DFT results

| compound | space group | system | theory | result | experiment |
|---|---|---|---|---|---|
| dysprosium scandium sulfide (Dy₃Sc₂S₇) | C2/m | - | r2SCAN meta-GGA | elongation of the equilibrium shape 1.04; flatness of the equilibrium shape 1.047; share of the equilibrium shape on its main form of face 43 %; mean surface energy of the equilibrium shape 0.71 J/m²; formation energy of a 5 nm particle -2.206 eV per atom; sphericity of the equilibrium shape 0.90 | - |
| Tb4CuS3 | R-3m | (01-18) surface | r2SCAN meta-GGA | surface energy 0.82 J/m2 | - |
| laihunite (Fe₃Si₂O₈) | - | - | r2SCANh | theoretical least direct gap 1.04 eV; density 4.13 g/cm³; energy above competing phases 65 meV/atom | density 4.11 g/cm³ (laihunite, calculated from X-ray cell) |
| Sr₄Mg₃Au intermetallic | P4/mmm | - | r2SCAN meta-GGA | net magnetic moment 0.00 μB/atom | - |
| Hf2Ni2Pd | I4/mmm | (110) surface, no spin | r2SCAN meta-GGA | surface energy 1.75 J/m2 | - |
| Cu2MgGeTe4 | I-42m | neutral Cu vacancy, Cu-rich | r2SCAN meta-GGA | formation energy 0.28 eV | - |
| diniobium carbide | Pnma | - | r2SCAN meta-GGA | bulk modulus 238 GPa | - |
| Sr3CuAu2 | Pnma | - | r2SCAN meta-GGA | energy of the cheapest swap of two unlike atoms 0.36 eV | - |